* Mg2C3 [C2/m], (100) surface, 14.0 Å film: HSE06 VBM depth below vacuum 4.4 eV